DFT results

At the LDA level, ordered Cd$_{0.5}$Zn$_{0.5}$I$_{1.5}$Br$_{0.5}$ [P1] shows a mean electron effective mass of 0.35 electron masses. According to PBEsol, BeZn$_{3}$Te$_{3}$S [Cm] has a mean electron effective mass of 0.17 electron masses.